The reaction RuCpEt(CO)2 → Ru(C5H5)Et(CO)* + CO* (RuCpEt(CO)2 = dicarbonyl(cyclopentadienyl)(ethyl)ruthenium) on bare TiN(100) (1.16 nm² cell, gas at 10 Pa) was studied in transition-state theory on rev-vdW-DF2//r2SCAN+rVV10 (remark: this method missed its lab check on sticking probabilities; with estimated vibrations), where its log10 of the surface reaction rate constant relative to the adsorbed state, k in s⁻¹, T = 250 °C equals 3.2.